Computed values

Q: What does r2SCAN give for cubic Ba2NaO6Os(100) surface (Fm-3m) (a half layer of O termination above 2 Ba and, on the other side, a half layer of O termination above NaOsO4)?
A: The γ_avg is 1.00 J m-2 and the half the trace of the mean surface stress tensor (tensile positive) is 0.6 N/m.

Q: What does r2SCAN+rVV10 give for monoclinic Ir2La6SeTe3(001) surface (C2/m) (La termination above Te and, on the other side, Se termination above La)?
A: The γ_avg is 1.01 J m-2 and the half the trace of the mean surface stress tensor (tensile positive) is 0.3 N/m.

Q: What does r2SCAN give for the (101) surface of SrMg4Au (Pmma) (ending in Mg over Sr and, on the other side, ending in Sr over Mg)?
A: The γ_avg is 0.74 J m-2 and the half the trace of the mean surface stress tensor (tensile positive) is 0.4 N/m.

Q: What does r2SCAN give for cubic HfIrMgRh(111) surface (F-43m) (Mg termination above Ir and, on the other side, Rh termination above Hf)?
A: The γ_avg is 2.32 J m-2 and the half the trace of the mean surface stress tensor (tensile positive) is 2.2 N/m.

Q: What does r2SCAN+rVV10 give for the (110) surface of Tl3BiCl6 (P42/m) (ending in half a plane of Tl over Cl)?
A: The γ_avg is 0.22 J m-2 and the half the trace of the mean surface stress tensor (tensile positive) is 0.1 N/m.

Q: What does r2SCAN give for orthorhombic AuEuIn4(010) surface (Cmcm) (a half layer of In termination above In)?
A: The γ_avg is 0.71 J m-2 and the half the trace of the mean surface stress tensor (tensile positive) is 0.9 N/m.

Q: What does r2SCAN+rVV10 give for monoclinic Ag2CdSe2SiTe2(110) surface (C2) (a half layer of Cd termination above Te and, on the other side, a half layer of Cd termination above Se)?
A: The γ_avg is 0.44 J m-2, the height of occupied surface states above the valence-band maximum (VBM) is 0.20 eV and the half the trace of the mean surface stress tensor (tensile positive) is 0.0 N/m.

Q: What does r2SCAN give for hexagonal In3PdPt2Y3(10-10) surface (P-62m) (a half layer of In termination above Pt and, on the other side, a half layer of In termination above YPdIn)?
A: The γ_avg is 1.37 J m-2 and the half the trace of the mean surface stress tensor (tensile positive) is 0.8 N/m.

Task: estimate the r2SCAN result for the (100) surface of PrRu4Sb12 (Im-3) (ending in PrSb4 over 4 Sb and, on the other side, ending in 4 Sb over 4 Ru).
Answer: γ_avg 0.90 J m-2 and half the trace of the mean surface stress tensor (tensile positive) 0.1 N/m

Q: What does r2SCAN give for trigonal CuLuS2(10-13) surface (P3m1) (a half layer of Cu termination above S)?
A: The γ_avg is 0.66 J m-2 and the half the trace of the mean surface stress tensor (tensile positive) is 0.4 N/m.

Task: estimate the r2SCAN result for tetragonal Ca2Ge4MnPt3(001) surface (P-4m2) (a half layer of Ca termination above Ge and, on the other side, a half layer of Ca termination above Pt).
Answer: γ_avg 1.24 J m-2 and half the trace of the mean surface stress tensor (tensile positive) -0.7 N/m

Q: What does r2SCAN give for orthorhombic SZr2(110) surface (Pnnm) (Zr termination above Zr and Zr and, on the other side, Zr termination above Zr and S)?
A: The γ_avg is 1.67 J m-2 and the half the trace of the mean surface stress tensor (tensile positive) is 1.9 N/m.

Q: What does r2SCAN+rVV10 give for orthorhombic As4Ca3(101) surface (Fdd2) (As termination above As and Ca and, on the other side, As termination above As and 2 Ca)?
A: The γ_avg is 0.78 J m-2 and the half the trace of the mean surface stress tensor (tensile positive) is 0.4 N/m.

Q: What does r2SCAN give for the (111) surface of B20 PtAl (P213) (ending in Pt over 3 Al and, on the other side, ending in Al over 3 Pt)?
A: The γ_avg is 2.05 J m-2 and the half the trace of the mean surface stress tensor (tensile positive) is 1.7 N/m.

Q: What does r2SCAN give for heazlewoodite-type nickel subselenide(01-12) surface (a half layer of Ni termination above Ni and Se)?
A: The γ_avg is 0.60 J m-2 and the half the trace of the mean surface stress tensor (tensile positive) is 0.5 N/m.

Q: What does r2SCAN give for hexagonal LaPd5(10-10) surface (P6/mmm) (a half layer of LaPd termination above Pd)?
A: The γ_avg is 1.55 J m-2 and the half the trace of the mean surface stress tensor (tensile positive) is 0.7 N/m.

Task: estimate the r2SCAN+U result for cubic CaCo4Cu3O12(211) surface (Im-3) (O termination above O).
Answer: γ_avg 1.41 J m-2 and half the trace of the mean surface stress tensor (tensile positive) -0.3 N/m

Q: What does r2SCAN give for cubic Cu4HoIn(110) surface (F-43m) (2 Cu termination above HoCu2In and, on the other side, HoCu2In termination above 2 Cu)?
A: The γ_avg is 1.65 J m-2 and the half the trace of the mean surface stress tensor (tensile positive) is 1.2 N/m.

Task: estimate the r2SCAN result for orthorhombic Ga3Pd5(010) surface (Pbam) (a half layer of Ga termination above Pd).
Answer: γ_avg 1.43 J m-2 and half the trace of the mean surface stress tensor (tensile positive) 1.0 N/m

Task: estimate the r2SCAN result for cubic As7BiGa8(110) surface (F-43m) (a half layer of Ga termination above Ga2As4 and, on the other side, a half layer of Ga termination above Ga4BiAs3).
Answer: γ_avg 0.69 J m-2 and half the trace of the mean surface stress tensor (tensile positive) 1.0 N/m

Task: estimate the r2SCAN result for tetragonal Al7AuSr2(001) surface (P4mm) (Al termination above 2 Al and Au and, on the other side, Sr termination above Al).
Answer: γ_avg 1.13 J m-2 and half the trace of the mean surface stress tensor (tensile positive) 0.1 N/m

Q: What does r2SCAN give for hexagonal AgCe5Sn3(10-11) surface (P63/mcm) (Sn termination above Ce and, on the other side, Ce termination above Ag)?
A: The γ_avg is 0.97 J m-2 and the half the trace of the mean surface stress tensor (tensile positive) is 1.3 N/m.

Q: What does r2SCAN give for rhombohedral La2Ni3Ru(01-12) surface (R-3m) (a half layer of La termination above 2 Ni and, on the other side, a half layer of La termination above NiRu)?
A: The γ_avg is 1.19 J m-2 and the half the trace of the mean surface stress tensor (tensile positive) is 2.0 N/m.

Task: estimate the r2SCAN result for tetragonal C4ScTa4(110) surface (I4/m) (Sc termination above TaC and, on the other side, TaC termination above C).
Answer: γ_avg 2.50 J m-2 and half the trace of the mean surface stress tensor (tensile positive) 2.7 N/m